We ran transition-state theory on optB88-vdW//r²SCAN+rVV10 on (cyclopentadienyl)tris(dimethylamido)hafnium adsorbed on a full inhibitor layer of butanethiol (bound by BuSH → C4H9S* + ½ H2; 6.1 per nm²) on bare (111) face of copper (in-plane cell area 1.48 nm²) (remark: not checked against measurements; with estimated vibrations) and found that its log10 of the rate constant of molecular desorption in s⁻¹ (150 °C) is 11.9.